Relaxed structures from a DFT study of Cd on Al's site at the threading screw (c-type) dislocation in AlN (P63mc)

They can include metastable forms and reference structures, such as a clean host or a free molecule. Learned potentials proposed many of the starting structures, and made any amorphous part.

The defect in the dipole's cell (Al335CdN336, charge +1), relaxed in r2SCAN:
672
Lattice="17.0646 -18.8737 2.4891 20.2065 18.8737 -2.4891 0 0 9.9566" pbc="T T T"
N 26.646 11.673 -1.412
N 17.37 11.686 -1.332
N 15.827 14.356 -1.326
N 20.457 11.695 -1.204
N 23.554 11.689 -1.232
N 18.905 14.411 -1.099
Al 14.23 9.891 -1.025
N 22.008 14.401 -1.047
Al 26.672 9.873 -0.866
Al 15.799 7.225 -0.825
Al 17.349 9.89 -0.768
Al 15.791 12.557 -0.837
N 20.455 17.107 -0.793
Al 25.115 7.184 -0.738
Al 20.452 9.888 -0.652
Al 23.561 9.884 -0.686
Al 25.121 12.574 -0.671
Al 17.344 4.506 -0.555
Al 18.897 7.193 -0.646
Al 22.005 7.189 -0.616
Al 18.898 12.586 -0.624
Al 22.01 12.582 -0.572
Al 20.448 4.498 -0.462
Al 23.564 4.49 -0.511
Al 17.337 15.275 -0.517
Al 20.458 15.276 -0.388
Al 18.897 1.81 -0.229
Al 22.005 1.805 -0.216
N 34.383 1.819 -0.234
N 4.917 4.51 -0.108
Al 1.81 0.885 0.093
Al 4.904 0.884 0.091
Al 35.973 0.884 0.143
N 7.983 4.621 0.094
Al 14.113 -0.924 0.2
Al 7.944 0.929 0.25
N 31.193 1.821 0.153
N 9.336 2.08 0.173
N 32.826 4.502 0.23
Al 26.574 -0.938 0.298
Al 32.818 0.94 0.322
N 9.599 7.216 0.398
Al 15.764 -3.582 0.495
Al 25.072 -3.602 0.525
Al 6.459 3.599 0.48
N 11.157 9.905 0.54
N 11.066 -4.508 0.604
N 11.16 4.512 0.586
N 29.782 -4.519 0.673
Al 29.661 -1.302 0.728
Al 11.065 1.501 0.673
N 29.706 4.492 0.717
Al 12.664 -3.532 0.826
Al 7.981 6.355 0.805
N 12.709 7.212 0.757
Al 26.609 -6.327 0.884
Al 28.104 -3.736 0.943
Al 31.319 3.546 0.948
Al 9.45 3.777 0.88
N 28.187 7.183 0.893
N 14.258 9.907 0.876
N 31.413 -1.9 1.03
N 12.873 1.966 1.037
N 26.634 9.87 1.034
N 7.98 -4.492 1.059
N 26.606 4.494 1.142
N 14.28 4.559 1.096
N 15.816 7.216 1.076
N 17.362 9.901 1.132
N 15.813 12.596 1.063
Al 11.131 -6.291 1.184
N 9.564 -1.739 1.225
Al 11.118 6.31 1.164
N 25.079 7.186 1.158
N 20.451 9.895 1.249
N 23.542 9.893 1.214
N 25.093 12.592 1.231
Al 9.573 -8.999 1.328
Al 29.738 -6.302 1.273
N 4.904 -4.481 1.35
N 28.139 1.779 1.281
N 17.343 4.476 1.345
Al 29.779 6.282 1.302
N 18.9 7.184 1.255
N 21.993 7.183 1.285
Al 12.671 9.003 1.314
N 18.908 12.606 1.277
N 22.001 12.6 1.328
N 20.439 4.474 1.44
N 23.537 4.473 1.391
N 17.364 15.31 1.384
Al 9.566 -3.621 1.514
N 6.433 -1.778 1.53
Al 28.222 8.977 1.476
Al 14.223 11.691 1.468
N 20.459 15.303 1.511
Al 8.018 -6.306 1.556
Al 31.307 -3.63 1.567
N 34.392 -1.743 1.628
N 15.766 1.75 1.58
N 25.065 1.769 1.598
Al 28.187 3.64 1.599
Al 12.703 3.685 1.557
Al 14.234 6.348 1.574
Al 15.786 9.009 1.62
N 3.355 -1.772 1.671
N 18.876 1.769 1.672
N 21.98 1.77 1.686
Al 26.654 6.304 1.652
Al 25.103 8.983 1.725
Al 26.654 11.647 1.671
Al 17.345 11.683 1.748
Al 15.799 14.352 1.74
Al 17.332 6.298 1.814
Al 18.893 8.988 1.801
Al 22 8.988 1.838
Al 23.557 11.681 1.846
Al 6.472 -3.612 1.919
Al 15.769 3.608 1.915
Al 20.441 6.293 1.916
Al 23.549 6.293 1.868
Al 20.45 11.684 1.873
N 17.297 -0.93 1.992
N 20.415 -0.923 1.982
N 23.513 -0.931 2.016
N 1.805 0.924 1.994
N 4.906 0.93 1.997
N 35.961 0.934 2.038
Al 25.097 3.609 1.977
Al 18.902 14.377 1.979
Al 22.01 14.375 2.031
Al 3.363 -3.603 2.078
N 14.09 -0.977 2.119
N 7.95 0.941 2.115
Al 18.878 3.601 2.077
Al 21.987 3.601 2.096
Al 7.887 -0.886 2.224
N 26.551 -0.948 2.155
Al 32.785 -0.927 2.235
Al 10.672 -0.715 2.205
Al 14.132 0.947 2.188
Al 29.412 0.882 2.159
N 32.789 0.985 2.228
N 18.87 -14.375 2.336
N 18.867 -3.612 2.26
N 21.982 -3.613 2.277
Al 4.901 -0.911 2.338
Al 17.31 0.91 2.337
Al 26.548 0.892 2.274
Al 20.471 17.067 2.281
N 15.747 -14.374 2.436
N 20.427 -6.295 2.439
N 15.748 -3.62 2.391
N 25.093 -3.625 2.427
Al 1.809 -0.909 2.379
Al 35.968 -0.906 2.373
N 29.501 -0.837 2.439
Al 20.421 0.91 2.372
Al 23.517 0.909 2.365
N 10.977 1.001 2.436
N 6.477 3.624 2.386
N 17.315 -11.689 2.519
N 20.427 -11.678 2.486
N 18.872 -8.99 2.521
N 17.315 -6.302 2.493
N 23.543 -6.301 2.534
N 23.525 -11.64 2.603
N 15.763 -9.006 2.636
N 21.98 -8.976 2.552
N 14.197 -11.684 2.701
N 25.102 -8.985 2.731
N 14.205 -6.343 2.694
N 12.635 -3.685 2.732
Al 15.735 -1.769 2.728
Al 18.859 -1.782 2.665
Al 21.959 -1.784 2.682
Al 3.362 1.783 2.677
N 9.555 3.702 2.74
N 8.027 6.333 2.705
N 26.652 -6.307 2.783
N 28.19 -3.649 2.802
Al 25.028 -1.792 2.795
Al 6.441 1.788 2.775
Al 34.433 1.777 2.811
N 31.314 3.696 2.84
Al 17.324 -15.293 2.883
Al 20.427 -15.293 2.857
N 12.64 -8.999 2.894
Al 20.42 -4.48 2.913
Al 18.879 -12.596 3.036
N 11.074 -11.688 3.012
Al 17.322 -4.481 2.968
Al 23.52 -4.487 2.999
Al 9.495 1.855 3.044
Al 4.913 4.489 2.968
Al 14.221 -15.287 3.063
Al 15.777 -12.594 3.143
Al 21.974 -12.583 3.079
Al 17.333 -9.899 3.148
Al 20.427 -9.886 3.108
Al 18.878 -7.185 3.072
Al 21.972 -7.177 3.097
N 11.083 -6.308 3.085
Al 28.113 -1.79 3.053
N 11.16 6.286 3.065
Al 23.516 -9.865 3.221
N 9.533 -8.998 3.226
Al 15.788 -7.208 3.196
N 29.782 -6.259 3.173
Al 14.239 -4.541 3.178
Al 7.98 4.528 3.225
N 29.739 6.292 3.203
N 12.708 8.984 3.215
Al 14.23 -9.893 3.332
Al 25.072 -7.189 3.273
Al 26.607 -4.503 3.273
Al 12.723 -1.961 3.318
Al 32.916 4.548 3.282
Al 12.672 -12.586 3.394
N 9.424 -3.727 3.383
Al 31.456 1.969 3.383
N 28.192 8.981 3.377
N 14.26 11.688 3.366
Al 26.634 -9.869 3.47
Al 12.678 -7.206 3.482
N 7.957 -6.335 3.457
N 31.352 -3.526 3.492
N 12.67 3.529 3.455
N 28.075 3.723 3.481
N 14.249 6.28 3.468
Al 9.566 7.2 3.469
N 15.806 8.986 3.519
Al 11.122 -9.9 3.634
Al 28.185 -7.176 3.58
N 26.609 6.328 3.554
N 25.081 8.991 3.626
Al 11.122 9.896 3.618
N 17.366 11.684 3.646
N 26.636 11.664 3.573
N 15.829 14.374 3.634
Al 11.1 -4.518 3.669
Al 29.719 -4.467 3.741
Al 11.075 4.503 3.683
N 17.347 6.273 3.713
N 18.904 8.98 3.701
N 21.996 8.984 3.74
N 23.549 11.697 3.747
Al 9.567 -7.213 3.843
N 6.431 -3.579 3.829
N 10.963 -1.372 3.801
N 29.661 1.458 3.812
N 15.785 3.566 3.806
Al 29.764 4.504 3.77
N 20.443 6.275 3.816
N 23.534 6.278 3.771
Al 12.662 7.197 3.846
N 20.455 11.694 3.775
N 25.072 3.581 3.886
N 18.912 14.402 3.88
N 22.012 14.404 3.933
N 3.344 -3.574 3.978
N 18.884 3.575 3.976
N 21.981 3.574 3.996
Al 28.219 7.198 3.964
Al 14.223 9.891 3.954
N 7.907 -0.867 4.071
N 14.124 0.867 4.102
Al 14.197 4.492 4.149
Al 26.663 9.873 4.117
Al 15.79 12.565 4.138
Al 7.97 -4.598 4.176
Al 9.289 -2.057 4.206
N 4.888 -0.876 4.238
N 32.899 -0.838 4.152
N 17.307 0.878 4.23
N 26.571 0.886 4.152
Al 26.609 4.591 4.25
Al 15.774 7.196 4.153
Al 25.089 7.216 4.244
Al 17.339 9.884 4.21
N 20.476 17.108 4.183
N 1.809 -0.877 4.278
N 35.993 -0.867 4.268
N 20.424 0.882 4.271
N 23.519 0.879 4.266
Al 12.456 1.767 4.258
Al 27.967 2.051 4.292
Al 18.883 7.19 4.331
Al 20.446 9.888 4.327
Al 23.552 9.895 4.294
Al 25.119 12.579 4.308
Al 4.906 -4.506 4.428
Al 31.487 -1.924 4.438
Al 17.311 4.496 4.42
Al 21.992 7.195 4.363
Al 18.898 12.581 4.357
Al 22.008 12.585 4.408
Al 20.429 4.499 4.516
Al 23.534 4.505 4.47
Al 17.352 15.27 4.462
N 15.802 -1.825 4.624
N 18.886 -1.811 4.565
N 21.989 -1.81 4.583
N 3.389 1.812 4.578
Al 15.704 1.805 4.599
Al 20.463 15.276 4.59
Al 6.438 -1.81 4.668
N 25.091 -1.813 4.696
Al 34.442 -1.806 4.671
N 6.524 1.812 4.676
Al 18.857 1.809 4.742
Al 25.06 1.821 4.701
N 34.477 1.832 4.705
N 17.319 -15.26 4.783
N 20.431 -15.261 4.758
N 20.437 -4.498 4.814
Al 3.359 -1.809 4.756
Al 21.971 1.811 4.766
N 18.88 -12.577 4.937
N 17.328 -4.508 4.867
N 23.555 -4.501 4.901
N 28.165 -1.884 4.925
N 9.704 1.861 4.902
N 4.944 4.503 4.871
N 14.205 -15.252 4.958
N 15.765 -12.574 5.043
N 21.99 -12.567 4.981
N 17.33 -9.896 5.048
N 20.437 -9.882 5.009
N 18.883 -7.195 4.972
N 21.993 -7.185 4.998
N 23.545 -9.869 5.12
N 15.787 -7.23 5.095
N 14.264 -4.618 5.074
Al 17.341 -0.882 5.064
Al 20.43 -0.882 5.062
Al 23.523 -0.877 5.104
Al 1.837 0.885 5.073
Al 4.944 0.882 5.081
Al 36.026 0.884 5.121
N 8.061 4.521 5.116
Al 17.328 -17.09 5.187
N 14.212 -9.88 5.231
N 25.108 -7.196 5.172
N 26.664 -4.52 5.167
N 12.911 -2.078 5.152
Al 14.302 -0.927 5.226
Al 26.63 -0.889 5.194
Al 8.135 0.924 5.18
N 31.618 2.067 5.236
N 32.919 4.604 5.181
N 12.658 -12.538 5.286
Al 18.883 -3.578 5.339
Al 33.012 0.918 5.324
Al 18.883 -14.393 5.414
N 26.67 -9.879 5.369
N 12.648 -7.211 5.385
Al 21.982 -3.58 5.355
N 9.613 7.204 5.367
Al 15.787 -14.389 5.515
N 11.091 -9.894 5.534
N 28.231 -7.189 5.478
Al 20.431 -6.277 5.518
Al 15.788 -3.596 5.457
Al 25.078 -3.582 5.511
Al 6.484 3.583 5.475
N 11.157 9.898 5.517
Al 17.338 -11.695 5.598
Al 20.43 -11.686 5.564
Al 18.884 -8.985 5.599
Al 21.977 -8.974 5.633
Al 17.338 -6.287 5.568
Al 23.532 -6.28 5.615
N 11.087 -4.509 5.569
N 29.798 -4.478 5.638
Al 29.933 1.515 5.618
N 11.181 4.508 5.577
Al 23.516 -11.666 5.691
Al 15.798 -9.003 5.717
N 9.537 -7.207 5.744
Al 11.183 -1.499 5.652
N 29.765 4.482 5.674
N 12.706 7.201 5.743
Al 14.243 -11.671 5.777
Al 25.08 -8.982 5.81
Al 14.267 -6.351 5.787
Al 9.584 3.533 5.802
Al 8.022 6.299 5.776
Al 26.629 -6.294 5.859
Al 12.797 -3.774 5.861
Al 28.158 -3.574 5.853
N 28.195 7.188 5.866
N 14.258 9.9 5.853
Al 12.68 -8.998 5.971
N 9.375 -1.964 6.018
Al 31.471 3.753 5.986
N 14.268 4.491 6.032
N 15.809 7.197 6.049
N 26.647 9.889 6.016
N 15.82 12.59 6.038
Al 11.129 -11.682 6.096
Al 11.129 -6.306 6.149
N 7.967 -4.556 6.08
N 28.197 1.889 6.15
N 25.088 7.193 6.145
N 17.361 9.893 6.109
Al 29.732 -6.275 6.241
Cd 29.537 -0.89 6.25
N 12.684 1.74 6.199
N 26.639 4.511 6.155
Al 11.116 6.29 6.154
N 18.902 7.184 6.232
N 20.453 9.894 6.228
N 23.547 9.898 6.195
N 25.105 12.602 6.208
Al 9.575 -8.997 6.304
N 4.903 -4.473 6.329
N 31.479 -1.827 6.282
N 17.345 4.48 6.323
Al 29.788 6.291 6.265
N 21.998 7.182 6.265
Al 12.673 8.995 6.293
N 18.911 12.604 6.257
N 22.006 12.602 6.308
N 20.448 4.473 6.418
N 23.552 4.467 6.371
Al 14.228 11.685 6.441
N 17.365 15.311 6.365
Al 9.545 -3.682 6.54
N 15.816 1.778 6.504
Al 12.681 3.621 6.487
Al 14.229 6.304 6.527
Al 28.23 8.985 6.455
N 20.465 15.303 6.489
Al 8.012 -6.344 6.559
Al 31.305 -3.655 6.599
N 34.468 -1.762 6.568
N 6.483 -1.748 6.564
N 25.144 1.747 6.601
N 18.897 1.772 6.644
Al 28.229 3.664 6.632
Al 26.666 6.319 6.648
Al 15.784 8.996 6.593
Al 26.678 11.68 6.649
N 3.373 -1.767 6.658
N 22.01 1.768 6.668
Al 25.112 8.994 6.707
Al 17.347 11.677 6.725
Al 15.803 14.346 6.733
Al 17.334 6.299 6.791
Al 23.556 6.292 6.848
Al 18.895 8.987 6.779
Al 22.005 8.989 6.817
Al 23.567 11.687 6.824
Al 6.478 -3.606 6.899
Al 15.776 3.612 6.892
Al 20.445 6.293 6.894
Al 20.455 11.685 6.852
N 17.343 -0.929 6.97
N 20.447 -0.922 6.962
N 23.568 -0.926 7
N 1.825 0.926 6.974
N 4.949 0.932 6.976
N 35.982 0.931 7.024
Al 25.118 3.601 6.959
Al 18.903 14.379 6.956
Al 22.019 14.378 7.009
N 17.345 -17.058 7.087
Al 3.368 -3.599 7.062
N 26.755 -0.953 7.118
N 14.299 -0.94 7.091
N 8.157 0.978 7.1
Al 18.887 3.603 7.052
Al 21.999 3.6 7.078
N 18.884 -3.611 7.24
Al 8.116 -0.945 7.17
Al 32.961 -0.903 7.248
Al 11.575 0.719 7.181
Al 14.362 0.888 7.199
N 32.896 0.931 7.185
N 18.889 -14.373 7.315
N 21.998 -3.61 7.255
Al 4.939 -0.908 7.322
Al 17.351 0.913 7.311
Al 26.739 0.933 7.253
Al 20.48 17.066 7.264
N 15.778 -14.363 7.415
N 20.437 -6.296 7.418
N 15.772 -3.622 7.363
N 25.118 -3.609 7.406
N 11.272 -0.998 7.413
Al 1.827 -0.908 7.361
Al 36.002 -0.909 7.364
Al 20.446 0.911 7.35
Al 23.566 0.912 7.351
N 6.497 3.621 7.37
N 17.328 -11.683 7.498
N 20.441 -11.681 7.465
N 18.881 -8.99 7.5
N 21.992 -8.983 7.532
N 17.326 -6.303 7.469
N 23.553 -6.295 7.514
N 23.551 -11.669 7.587
N 15.775 -8.995 7.617
Al 18.889 -1.781 7.648
N 14.225 -11.649 7.678
N 25.109 -8.987 7.708
N 14.222 -6.329 7.688
N 12.693 -3.699 7.72
Al 21.993 -1.782 7.661
Al 3.384 1.784 7.652
Al 6.511 1.771 7.71
N 9.612 3.685 7.708
N 8.04 6.343 7.668
Al 20.445 -15.293 7.836
N 26.666 -6.303 7.752
N 28.242 -3.594 7.761
Al 15.809 -1.786 7.75
Al 25.115 -1.768 7.751
Al 34.438 1.772 7.82
N 31.296 3.565 7.848
Al 17.345 -15.29 7.863
N 12.646 -8.988 7.872
Al 17.337 -4.485 7.943
Al 20.434 -4.479 7.892
Al 4.923 4.481 7.949
Al 14.256 -15.274 8.029
Al 18.89 -12.594 8.016
N 11.094 -11.673 7.999
Al 23.537 -4.477 7.979
Al 12.753 -1.853 8.022
Al 15.791 -12.585 8.121
Al 21.987 -12.591 8.062
Al 17.34 -9.895 8.129
Al 20.434 -9.888 8.088
Al 18.885 -7.186 8.05
Al 21.981 -7.179 8.075
N 11.088 -6.283 8.051
N 29.775 -6.273 8.144
N 29.737 0.619 8.061
N 11.164 6.307 8.056
Al 23.529 -9.881 8.198
N 9.539 -8.98 8.206
Al 15.799 -7.201 8.184
Al 25.081 -7.188 8.246
Al 14.269 -4.525 8.206
Al 26.634 -4.497 8.221
Al 31.33 1.713 8.236
Al 8.007 4.541 8.155
N 29.74 6.243 8.167
N 12.712 8.993 8.192
Al 14.241 -9.874 8.314
Al 28.149 -1.834 8.306
Al 9.523 1.962 8.296
Al 32.896 4.471 8.302
N 14.266 11.68 8.341
Al 12.715 -12.533 8.383
Al 26.636 -9.882 8.447
N 9.577 -3.526 8.438
N 12.823 3.728 8.357
N 14.29 6.334 8.428
N 28.197 8.962 8.355
Al 12.682 -7.194 8.456
N 7.998 -6.277 8.454
N 31.358 -3.614 8.47
N 28.207 3.489 8.525
N 26.648 6.257 8.543
Al 9.568 7.203 8.453
N 15.82 9.001 8.494
Al 11.127 -9.885 8.615
Al 28.185 -7.186 8.559
Al 11.147 4.517 8.643
N 25.096 8.973 8.604
Al 11.121 9.891 8.597
Al 11.172 -4.5 8.667
Al 29.736 -4.502 8.738
N 29.824 -0.795 8.718
N 17.361 6.282 8.694
N 23.548 6.265 8.746
N 18.911 8.981 8.68
N 22.003 8.98 8.717
Al 9.584 -7.194 8.834
N 6.461 -3.564 8.79
N 11.284 1.375 8.778
N 25.098 3.548 8.85
N 15.818 3.579 8.802
Al 29.797 4.464 8.787
N 20.454 6.274 8.794
Al 12.68 7.211 8.813
N 3.361 -3.573 8.96
N 14.342 0.869 9.047
N 18.906 3.575 8.952
N 22.001 3.57 8.975
Al 28.231 7.174 8.952
Al 8.05 -4.49 9.133
Al 31.49 -1.867 9.149
N 8.124 -0.865 9.085
N 32.978 -0.832 9.114
Al 14.279 4.598 9.148
Al 9.79 -1.766 9.242
N 4.941 -0.875 9.214
N 26.704 0.824 9.159
N 17.365 0.878 9.211
N 20.453 0.879 9.248
N 23.563 0.872 9.244
Al 12.96 2.058 9.181
Al 26.678 4.476 9.216
N 1.823 -0.879 9.259
N 35.999 -0.875 9.262
Al 28.356 1.715 9.316
Al 4.934 -4.494 9.404
N 18.864 -1.809 9.548
Al 6.543 -1.803 9.583
N 21.98 -1.813 9.558
N 25.08 -1.833 9.646
N 3.357 1.812 9.551
N 6.444 1.827 9.606
Al 15.812 1.81 9.641
N 20.441 -15.26 9.735
Al 3.39 -1.807 9.727
N 15.725 -1.81 9.652
Al 34.438 -1.801 9.684
Al 25.146 1.791 9.653
N 17.324 -15.261 9.763
N 17.304 -4.501 9.846
N 20.426 -4.498 9.792
N 14.205 -15.267 9.93
N 18.879 -12.576 9.916
N 23.542 -4.507 9.878
N 12.543 -1.86 9.88
N 15.761 -12.577 10.021
N 21.993 -12.572 9.961
N 17.32 -9.89 10.028
N 20.432 -9.882 9.988
N 18.872 -7.192 9.952
N 21.986 -7.187 9.975
Al 20.421 -0.884 10.039
N 23.541 -9.873 10.095
N 15.76 -7.205 10.081
N 25.095 -7.213 10.145
N 26.632 -4.581 10.117
N 14.186 -4.521 10.097
N 28.057 -2.045 10.123
Al 17.307 -0.88 10.053
Al 23.52 -0.888 10.071
Al 17.338 -17.089 10.169
N 14.201 -9.891 10.214
N 12.647 -12.593 10.282
N 26.667 -9.88 10.348
Al 18.869 -3.579 10.317
Al 21.974 -3.581 10.333
Al 18.886 -14.393 10.392
N 12.633 -7.207 10.354
Al 15.78 -14.394 10.491
Al 20.43 -11.687 10.542
N 11.089 -9.906 10.513
N 28.225 -7.199 10.461
Al 20.424 -6.277 10.495
Al 17.332 -11.693 10.576
Al 18.878 -8.984 10.578
Al 21.973 -8.976 10.608
Al 17.325 -6.281 10.551
Al 23.524 -6.286 10.59
Al 23.521 -11.668 10.66
Al 15.782 -8.994 10.697
N 9.541 -7.204 10.731
Al 14.232 -11.691 10.762
Al 25.073 -8.992 10.787
Al 14.225 -6.299 10.76
Al 12.674 -8.995 10.95
Al 11.122 -11.701 11.071
N 17.309 -17.062 12.068
